Simulation summary

interstitial O at the asymmetric 52.2° grain boundary (3 -4 0)/(2 -11 10) (Σ75) in bcc Mo (site ranked 27 of 142 from the most stable by a learned potential, 0.67 solute atoms per nm²) was studied in PBEsol + Landauer transport (remark: the same calculation in r2SCAN missed its lab check on pure metals' clean boundaries; the solute changed the boundary's structure), where its change in specific resistance relative to the clean grain boundary equals 0.053 fΩ m², its resistance-area product equals 0.959 fΩ m², its average reflection probability R for electrons incident from the (3 -4 0) grain equals 54.2 %, its average reflection probability R for electrons incident from the (2 -11 10) grain equals 53.5 % and its Landauer G/A equals 0.5614 ×10¹⁵ S/m².